DFT results

Q: What does optB86b-vdW give for Ag2In2Sn in P4/mbm (remark: doubtful)?
A: The electronic density of states near the Fermi level (within about 0.2 eV) is 0.457 states/eV per atom.

Task: estimate the v2-sregTM result for the (0001) facet of rhombohedral Ni3Se2 in R32 (14.2 Å thin film).
Answer: electronic density of states near the Fermi level (within about 0.2 eV) 0.713 states/eV per atom

Task: estimate the HSE06 result for the (100) facet of FeCoPt2 in I4/mmm (3.8 Å thin film).
Answer: electronic density of states near the Fermi level (within about 0.2 eV) 0.310 states/eV per atom and degree of spin polarisation around EF -33.17 %

Q: What does PBEsol give for the (311) surface of CrRh3 in Pm-3m (6.8 Å film)?
A: The electronic density of states near the Fermi level (within about 0.2 eV) is 1.344 states/eV per atom, the degree of spin polarisation around EF is 24.00 % and the largest local magnetic moment (spin contribution) is 2.709 Bohr magnetons.

Task: estimate the optB86b-vdW result for W2TiSiC4 in P3m1.
Answer: electronic density of states near the Fermi level (within about 0.2 eV) 0.482 states/eV per atom

Q: What does OFR2 give for Mg4Au3Ga in P4/mmm?
A: The electronic density of states near the Fermi level (within about 0.2 eV) is 0.285 states/eV per atom.

Task: estimate the LDA+SOC result for a (110) film of Ti2MoAl (about 14 Å thick).
Answer: electronic density of states near the Fermi level (within about 0.2 eV) 0.947 states/eV per atom

Q: What does r2SCAN give for a (110) film of RaTe (about 13 Å thick, with Cd for the outermost Ra)?
A: The electronic density of states near the Fermi level (within about 0.2 eV) is 0.481 states/eV per atom.

Q: What does WC give for the (100) facet of W2Pt4Ni3 in C2/m (8.1 Å thin film)?
A: The electronic density of states near the Fermi level (within about 0.2 eV) is 0.821 states/eV per atom.

Task: estimate the HISS result for a (110)-oriented slab of TiTa2Ru4Al (roughly 9 angstroms thick).
Answer: electronic density of states near the Fermi level (within about 0.2 eV) 0.268 states/eV per atom

Q: What does r2SCAN give for the (11-20) facet of Co2PdNi in P-6m2 (6.4 Å thin film)?
A: The electronic density of states near the Fermi level (within about 0.2 eV) is 0.833 states/eV per atom, the degree of spin polarisation around EF is -64.61 % and the largest local magnetic moment (spin contribution) is 2.166 Bohr magnetons.

Q: What does HSE12s give for the (11-20) surface of NiAgAl3 in R3m (7.1 Å film) (remark: doubtful)?
A: The electronic density of states near the Fermi level (within about 0.2 eV) is 0.328 states/eV per atom.

Task: estimate the WC result for Ti4CoPd in P4/mmm.
Answer: electronic density of states near the Fermi level (within about 0.2 eV) 0.770 states/eV per atom, degree of spin polarisation around EF 1.33 % and largest local magnetic moment (spin contribution) 0.583 Bohr magnetons

Task: estimate the PBEsol result for the (001) facet of V4AlSe8 in F-43m (15.1 Å thin film).
Answer: electronic density of states near the Fermi level (within about 0.2 eV) 0.397 states/eV per atom, degree of spin polarisation around EF 9.46 % and largest local magnetic moment (spin contribution) 1.309 Bohr magnetons

Task: estimate the PBEsol result for Ba2Sr2Zn in I4/mmm.
Answer: electronic density of states near the Fermi level (within about 0.2 eV) 1.161 states/eV per atom

Q: What does r2SCAN give for SrMnPdAs2 in I-4m2?
A: The electronic density of states near the Fermi level (within about 0.2 eV) is 0.436 states/eV per atom, the degree of spin polarisation around EF is -14.88 %, the GH is 25.99 GPa, the modulus of elasticity (Hill average) is 68.40 GPa, the C11 is 126.2 GPa and the C12 is 32.35 GPa.

Q: What does r2SCAN give for the (110) facet of W5Cr in C2/m (8.9 Å thin film)?
A: The electronic density of states near the Fermi level (within about 0.2 eV) is 0.691 states/eV per atom.

Task: estimate the r2SCAN result for the (001) facet of CaPd2Sb in Pnma (9.1 Å thin film).
Answer: electronic density of states near the Fermi level (within about 0.2 eV) 0.422 states/eV per atom

Q: What does r2SCAN give for the (11-20) facet of SrAgIn2 in R-3m (9.3 Å thin film)?
A: The electronic density of states near the Fermi level (within about 0.2 eV) is 0.488 states/eV per atom.

Q: What does BEEF-vdW give for Sc5As4Se in Immm?
A: The electronic density of states near the Fermi level (within about 0.2 eV) is 0.221 states/eV per atom.

Q: What does LDA give for the (100) facet of CaFeIrP2 in I-4m2 (5.8 Å thin film)?
A: The electronic density of states near the Fermi level (within about 0.2 eV) is 0.724 states/eV per atom.

Q: What does HSE12 give for the (11-20) facet of Ag6Cu in R-3 (11.2 Å thin film)?
A: The electronic density of states near the Fermi level (within about 0.2 eV) is 0.248 states/eV per atom.

Q: What does r2SCAN give for the (101) facet of Rh2PdSi2 in P4/mbm (10.3 Å thin film)?
A: The electronic density of states near the Fermi level (within about 0.2 eV) is 0.428 states/eV per atom.

Q: What does LDA give for FeCo2Ga in Fm-3m?
A: The electronic density of states near the Fermi level (within about 0.2 eV) is 0.313 states/eV per atom, the average electron speed at the Fermi level is 5.617 10⁵ m/s, the degree of spin polarisation around EF is 37.28 % and the largest local magnetic moment (spin contribution) is 2.858 Bohr magnetons.

Q: What does PBEsol give for the (110) facet of Mg4Pt5Al in P4/mmm (8.3 Å thin film)?
A: The electronic density of states near the Fermi level (within about 0.2 eV) is 0.394 states/eV per atom.

Task: estimate the r2SCAN result for Sc2Ir6B in Fm-3m.
Answer: electronic density of states near the Fermi level (within about 0.2 eV) 0.416 states/eV per atom

Q: What does rev-vdW-DF2 give for a (10-10) film of CaBi (about 13 Å thick, with Mg for the outermost Ca)?
A: The electronic density of states near the Fermi level (within about 0.2 eV) is 0.499 states/eV per atom.

Task: estimate the HSE06 result for the (010) facet of Y4CuIn in P2_1/m (7.0 Å thin film).
Answer: electronic density of states near the Fermi level (within about 0.2 eV) 0.787 states/eV per atom

Q: What does N12 give for the (110) facet of Ti2Nb2CN3 in P4mm (8.7 Å thin film)?
A: The electronic density of states near the Fermi level (within about 0.2 eV) is 0.452 states/eV per atom.

Task: estimate the HSE06 result for the (10-10) facet of CoNiGe in P-62m (17.1 Å thin film).
Answer: electronic density of states near the Fermi level (within about 0.2 eV) 0.231 states/eV per atom, degree of spin polarisation around EF 5.50 % and largest local magnetic moment (spin contribution) 1.878 Bohr magnetons

Q: What does LDA give for the (100) facet of CoGa2Al6 in Immm (8.2 Å thin film) (remark: doubtful)?
A: The electronic density of states near the Fermi level (within about 0.2 eV) is 0.397 states/eV per atom.

Q: What does LDA (VWN) give for HfAgZn in I4mm?
A: The electronic density of states near the Fermi level (within about 0.2 eV) is 0.807 states/eV per atom and the average electron speed at the Fermi level is 4.493 10⁵ m/s.